When vanadium replacing strontium in cubic strontium titanium oxide in Pm-3m is calculated with HSE, the minimum V–O interatomic distance in charge state 0 is 2.02 Å and the V dopant offset from the lattice site at q = 0 is 0.91 Å.

We ran r²SCAN on a freestanding 1.1 nm (100) film of copper dialuminide in I4/mcm (11-layer slab, Al-terminated on both sides, outermost Al–Al interlayer spacing 1.09 Å before relaxation, ordered N adlayer on the top surface at 3.5 atoms/nm²) (remark: partly reconstructed from the ideal cut) and found that its density of states at the Fermi energy per conductor atom is 0.448 states/(eV atom).

When PtSSe (S-Pt-Se from the top) on PtS$_{2}$ in the AbC AbC stacking (atomic planes listed from the bottom, A/B/C for anions, layers strained to share one in-plane unit cell) is calculated with r2SCAN+rVV10 (remark: not checked against measurements), the valence band edge E$_{v}$ relative to the upper vacuum level (at fractional position 0.23 along the line from Γ to K) is -6.452 eV, the share of the VBM partial charge density in layer 1 from the bottom is 35 %, the share of the VBM partial charge density in layer 2 from the bottom is 65 %, the vacuum-aligned CBM (top-side vacuum, 0.50 of the way from Γ to M) is -5.300 eV, the layer 1 character of the conduction-band minimum (bottom layer = 1) is 75 % and the layer 2 character of the conduction-band minimum (bottom layer = 1) is 25 %.

When the band of the Si-H stretch of SiH bonded to Ge and two Si (one mode per cell) beside the reacting site before the step BH3(g) → BH2* + H* (at two bonded surface atoms (bare Ge and bare Ge)) on (110)-oriented silicon with hydrogen surface termination outside the reaction site (slab model with a cell area of 1.3 nm²) is calculated with rev-vdW-DF2, the ω$_{harm}$ is 2049 cm-1.

When an ordered monolayer of the thiol C11H24OS (R-SH → RS* + H*, R = 11-hydroxyundecyl, H* on a surface anion) on bare GaN(10-10) (3.04 molecules per nm², 1 per cell) is calculated with r2SCAN+rVV10 on rev-vdW-DF2 geometries (remark: not checked against measurements), the ΔE$_{rxn}$ per molecule (vs uncoated surface + gas, negative if favourable) is -3.86 eV.

We ran r2SCAN on HSE06 geometries on a chlorine–fluorine defect pair ($\mathrm{Cl_{O}}$–$\mathrm{F_{i}}$) in m-zirconium oxide (S = 1/2 center of charge +1 and roughly C1 symmetry, on the O site coordinated by 3 Zr at 2.09 Å on average) (remark: this charge is never the stable one) and found that its N↑ − N↓ summed over all Cl atoms is 0.25 electrons, its N↑ − N↓ summed over all F atoms is 0.01 electrons, its N↑ − N↓ summed over all O atoms is 0.76 electrons and its N↑ − N↓ summed over all Zr atoms is -0.02 electrons.

When TiF$_{4}$* dissociation into TiF$_{3}$* and F* on Al-terminated Al$_{3}$Ti(110) with 17.9 preadsorbed Ti atoms per nm² (periodic surface cell of 1.4 square nanometres) is calculated with RPBE//rev-vdW-DF2 (remark: the surface itself rearranges; the program warned about an electronic state), the TS energy vs. gas-phase reactant is -3.87 eV and the coverage-induced shift of the transition-state energy from its clean-surface value, both relative to the gas phase is -3.56 eV.

When [Ta(C$_{3}$H$_{2}$O$_{4}$)(C$_{3}$H$_{3}$O$_{4}$)(OH)$_{3}$]⁻ in aqueous solution (octahedral, singlet, ligand bound by 3 carboxyl O, protonated at carboxyl O; ligand, in any protonation state: malonate) is calculated with B3LYP-D4/C-PCM with 12 explicit outer waters, the average bond distance between Ta and the carboxyl O of the ligand is 2.098 Å, the mean Ta–O(hydroxo) distance is 1.916 Å, the number of hydrogen bonds accepted from the solute by outer-shell water molecules is 3 and the number of hydrogen bonds accepted from outer-sphere water molecules is 8.

We ran r2SCAN+rVV10 on a (001)-oriented ferroelectric PbZr$_{0.5}$Ti$_{0.5}$O$_{3}$ film (P4mm) sandwiched between short-circuited cobalt-terminated CoAl(001) electrodes (16 cation planes thick, ending in (Zr,Ti)O2 below and PbO above, ordered alloy, CsCl-type CoAl strained to fit the film, abrupt single-domain model, polarized away from the top interface, planes counted from the interface that the polarization points away from) (remark: not checked against measurements) and found that its out-of-plane polar offset Δz(cation–anion) at cation plane 13 is 0.41 Å, its out-of-plane polar offset Δz(cation–anion) at cation plane 14 is 0.31 Å, its out-of-plane polar offset Δz(cation–anion) at cation plane 15 is 0.41 Å and its out-of-plane polar offset Δz(cation–anion) at cation plane 16 is 0.27 Å.

When the gas-phase ligand exchange TaH3Cp2 + Al(CH3)3 → TaH2(CH3)Cp2 + AlH(CH3)2 is calculated with ωB97M-V//ωB97X-D3(BJ), the Eckart transmission coefficient for the highest-energy transition state at 100 °C is 1.1, the Eckart transmission coefficient for the highest-energy transition state at 200 °C is 1, the Eckart transmission coefficient for the highest-energy transition state at 300 °C is 1 and the Eckart transmission coefficient for the highest-energy transition state at 400 °C is 1.

When the B knock-on in boron nitride (hexagonal BN structure, bonded to 3 N, 192-atom cell at 0 K, at r2SCAN+rVV10's lattice, kicked about 3° off [-1010], 3° from pointing at a bonded neighbour, on a line that passes 0.1 Å from the N atom 1.4 Å ahead, one trajectory after a recoil of 39.1 eV) is calculated with HSE06 on r2SCAN geometries (remark: not checked against measurements), the E$_{stored}$ (relaxed defect configuration) is 9.40 eV.

We ran r2SCAN+rVV10 on a single Mg adatom on Mo(110), with half a layer of O in threefold hollows (2×1) (including any reaction with the surface) (remark: this method missed its lab check; it reacts with the surface, and a lower structure may well be missing) and found that its adatom binding energy E$_{b}$, free-atom reference (positive = bound) is 2.20 eV.

We ran HSE06 + transition-state theory with a kT/h prefactor on a Si dangling bond (backed by one Ge, one O and one Si) near the interface of HfO2/SiO2 on Si0.5Ge0.5(001) strained to Si (0.4 Å into the Si0.5Ge0.5 from interface 4, the lower (001) face of Si0.5Ge0.5 against SiO2, total charge 0, reaction: Si• + H2O → Si-OH + H) (remark: one path at one site in one model; the released atom ends up bonded, not free; not checked against measurements) and found that its log10(k$_{rev}$/s⁻¹) with zero-point energy correction at 125 °C is -5.9 and its log10(k$_{rev}$/s⁻¹) with zero-point energy correction at 400 °C is 2.0.

When an O atom (bonded to 3 Ga; 3.65 Å from the defect) at interstitial H (charge +1; as a hydroxyl; nearest metals Ga at 2.4 Å, Ga at 2.5 Å, Ga at 2.8 Å, Ga at 3.0 Å and Ga at 3.1 Å) in a-Ga$_{2}$O$_{3}$ is calculated with r²SCAN (remark: such values missed their lab check; a learned potential made the glass; includes a lasting rearrangement of the glass), the ¹⁷O QCC (C_Q) is 5.06 MHz and the quadrupole asymmetry parameter η is 0.51.

We ran HSE06 on r2SCAN geometries on a Ga atom (bonded to 4 O; 2.38 Å from the defect) at interstitial H (charge +1; as a hydroxyl; nearest metals Ga at 2.4 Å, Ga at 2.5 Å, Zn at 2.8 Å, Zn at 2.8 Å and Ga at 3.0 Å) in a-GaZnO (Ga:Zn = 1:1) (remark: such values missed their lab check; a learned potential made the glass; the sign means little, as η is near 1) and found that its C_Q (e²qQ/h) of ⁷¹Ga is 9.1 MHz.

When C on Si's site next to Mg on Si's site in 4H-SiC in P63mc (in its lowest form at each charge) is calculated with DD-r2SCAN (remark: the spin is unsure; its two charges lie on unlike sites or axes; not checked against measurements), the (0/-1) charge transition level above the VBM is 1.03 eV, the pressure derivative of the (0/-1) level position above the valence-band maximum is -31 meV/GPa and the pressure coefficient of E$_{C}$ − ε(0/-1) is 34 meV/GPa.

When one HCl molecule in amorphous TiSi2O6 (at one cell's bottleneck, in a ring of 1 Ti, 7 Si and 8 O atoms, centred 1.75 Å from the nearest atom of the undisturbed glass, closest contact H to O 1.73 Å, at the transition state) is calculated with r2SCAN+rVV10 (remark: a learned potential made the glass; for the intact gas, which may also react with the glass), the sum of the net Bader charges of the molecule's atoms is -0.01 e, the guest molecule bond length is 1.298 Å, the Δr$_{max}$ of the host atoms is 1.12 Å and the E$_{strain}$ (glass) is 0.75 eV.

We ran r²SCAN on C on P's site next to Si on In's site in zinc-blende InP in F-43m (charge 0, atom: C with 1 Si at 1.87 Å and 3 In at 2.30 Å, part of the defect) and found that its QTAIM atomic charge of C in the ground state is -1.59 e.

We ran r2SCAN+rVV10 on one He atom in x = 1.75 composition of a-SiOₓ modeled by Si$_{40}$O$_{70}$ (remark: not checked against measurements; the glass is a bond-switching model; in some cells a structure isn't fully relaxed) and found that its migration barrier from the lowest-energy site to the highest saddle point on the most favorable path through the glass, median across 5 simulation cells is 0.26 eV and its diffusion barrier height ΔE‡ + ΔZPE (highest point of the easiest path through the glass minus the lowest site, median of 5 cells) is 0.29 eV.

When cuprous iodide in F-43m (under uniaxial tension along [111], all other stress components relaxed) is calculated with r²SCAN, the ε$_{trans}$ (⊥ load, ⊥ [1-10]) at ε$_{axial}$ = +1% is -0.3 %, the ε$_{trans}$ (⊥ load, ⊥ [1-10]) at ε$_{axial}$ = +2.5% is -0.7 %, the ε$_{trans}$ (⊥ load, ⊥ [1-10]) at ε$_{axial}$ = +5% is -1.3 %, the ε$_{trans}$ (⊥ load, ⊥ [1-10]) at ε$_{axial}$ = +7.5% is -1.9 %, the ε$_{trans}$ (⊥ load, ⊥ [1-10]) at ε$_{axial}$ = +10% is -2.4 % and the ε$_{trans}$ (⊥ load, ⊥ [1-10]) at ε$_{axial}$ = +12.5% is -2.8 %.

When a sodium–sodium defect pair ($\mathrm{Na_{Ca}}$–$\mathrm{Na_{Ca}}$) in fluorite calcium difluoride (most favourable atomic arrangement for each defect charge) is calculated with HSE (remark: the spin is unsure; the supercell may bias an open shell's anisotropy; not checked against measurements), the formation energy relative to the unstrained crystal at -1.5% hydrostatic volume strain, charge +1, Fermi energy at the valence band edge is 60 meV, the formation energy relative to the unstrained crystal at +1.5% hydrostatic volume strain, charge +1, Fermi energy at the valence band edge is -72 meV, the strain-induced change in formation energy of the defect in charge state +1 with the Fermi level at the valence band maximum, most favourable orientation, (001) biaxial strain of -2% is -5 meV, the strain-induced change in formation energy of the defect in charge state +1 with the Fermi level at the valence band maximum, most favourable orientation, (001) biaxial strain of +2% is -300 meV, the change in defect formation energy at -1% strain under uniaxial stress along [110] for charge state +1, most favorable orientation, Fermi level at the VBM is -1 meV and the change in defect formation energy at +1% strain under uniaxial stress along [110] for charge state +1, most favorable orientation, Fermi level at the VBM is -48 meV.

When ruthenium replacing indium ($\mathrm{Ru_{In}}$) in cubic indium sesquioxide (In site with O coordination number 6 and average bond distance 2.18 Å, supercell moment 2 μB for charge +1, 1 μB for charge 0) is calculated with HISS, the configuration-coordinate difference ΔQ between the q = +1 and q = 0 equilibrium geometries is 1.47 amu^½ Å and the largest single-atom relaxation between charge states +1 and 0 is 0.14 Å.

When cobalt interstitial migration in nickel disilicide in Fm-3m is calculated with r²SCAN (remark: not checked against measurements), the barrier to long-range 3D migration is 3.00 eV, the solution energy at the highest saddle point, relative to bulk Co is 3.35 eV, the energy of the true interstitial relative to the lowest-energy configuration, in which it occupies a host site is 0.56 eV and the diffusion barrier between interstitial sites, excluding paths that rest on a host atom's site is 6.05 eV.

We ran HSE06 ΔSCF on r2SCAN+rVV10 geometries on a Pt atom (bonded to 8 C) of intact adsorbed Pt(MeCp)Me3 on clean monoclinic HfO$_{2}$(-111) surface (areal coverage of 0.76 per square nanometer) (remark: its lab check passed, but had no case like this; its calibration, in a metal, may not carry over; less sure for a transition metal in a compound) and found that its Pt 4f7/2 binding energy (referenced to the vacuum level of the adsorbate-free surface, calibrated to one measured line) is 79.08 eV.